DFT results

Crystal; Symmetry; System; Theory; Formation energy per atom [eV per atom]
rhombohedral Li1 S2 Sc1; R-3m, no. 166; -; r2SCAN meta-GGA; -2.02
CaMg3CdTe5; P1; -; HSEsol; -1.02
trigonal Ni1 Te6 Ti3; P-31c, no. 163; NSP calculation; r2SCAN meta-GGA; -0.70
rhombohedral Ba1 Ga3 Te4; R-3m, no. 166; -; r2SCAN+rVV10; -0.78
tetragonal Al2 C1 O1 Ti6; P4/mnc, no. 128; -; r2SCAN meta-GGA; -1.00
trigonal Ca1 Cu2 F9; P321, no. 150; -; r2SCAN meta-GGA; -2.10
LiGaH4; Pmn21; -; r2SCAN meta-GGA; -0.15
tetragonal Cu2 O8 Pb1 Pd4; I4/mmm, no. 139; -; r2SCAN meta-GGA; -0.76
YNi3Sn2; P6/mmm; -; r2SCAN meta-GGA; -0.31
AgAlSiS4; I-4; -; DFT (PBE); -0.71
monoclinic As1 La1 O3; P2₁/m, no. 11; -; r2SCAN meta-GGA; -2.66
Cs6Ni2O7; P-1; -; r2SCAN+rVV10; -1.31